1. CSi7 (P3m1): GGA-PBEsol elastic Debye temperature 620.8 K
2. HfSiC2 (P3m1): GGA-PBEsol elastic Debye temperature 416.4 K
3. marcasite-type RuP2 (Pnnm): GGA-PBEsol elastic Debye temperature 656.0 K
4. IrAgCu2 (P3m1): GGA-PBEsol elastic Debye temperature 317.4 K
5. Ge3Sn (P-4m2): GGA-PBEsol elastic Debye temperature 288.3 K
6. K4HI3 (Pm-3m): GGA-PBEsol elastic Debye temperature 148.0 K
7. BAlN2 (P3m1): GGA-PBEsol elastic Debye temperature 1078 K
8. hcp Ru (P6_3/mmc): GGA-PBEsol elastic Debye temperature 578.0 K; vs expt.: Debye temperature 600 K (0 K)
9. ordered Si0.5Sn0.5 (P-6m2), -0.8% biaxial strain parallel to (0001): GGA-PBEsol elastic Debye temperature 317.6 K
10. rutile-type SiO2, at 16 GPa: LDA elastic Debye temperature 1221 K; vs expt.: SiO2 (stishovite, P42/mnm) at ambient pressure: Debye temperature 1217 K (298 K, from elastic constants, from room-temperature elastic moduli)
11. K3AgBr4 (Pm-3m): GGA-PBEsol elastic Debye temperature 167.2 K
12. KInTe2 (I4/mcm): GGA-PBEsol elastic Debye temperature 155.8 K
13. GaBP2 (P-4m2): PET-OMAD-S (machine-learned potential) elastic Debye temperature 569.4 K
14. Al2PAs (P3m1): GGA-PBEsol elastic Debye temperature 434.8 K
15. wurtzite AlN (P63mc): GGA-PBEsol elastic Debye temperature 917.3 K; vs expt.: Debye temperature 950 K
16. ordered Cs0.75Na0.25Cl (Pm-3m): LDA elastic Debye temperature 158.4 K
17. RuIr (P4/mmm): GGA-PBEsol elastic Debye temperature 512.4 K
18. CuCd (P4/mmm): GGA-PBEsol elastic Debye temperature 231.8 K
19. WC-type TaC (P-6m2): GGA-PBEsol elastic Debye temperature 476.7 K; vs expt.: TaC (NaCl type, Fm-3m): Debye temperature 572 K (from elastic constants)
20. ordered Cs0.75Li0.25F (Pm-3m): GGA-PBE elastic Debye temperature 186.5 K
21. ZrTa3C4 (Pmmm): GGA-PBEsol elastic Debye temperature 618.4 K
22. ordered MgS0.5Te0.5 (P-4m2): GGA-PBEsol elastic Debye temperature 234.9 K
23. TiHfCAs (P3m1): GGA-PBEsol elastic Debye temperature 239.8 K
24. TaWAl6 (Cmmm): GGA-PBEsol elastic Debye temperature 491.4 K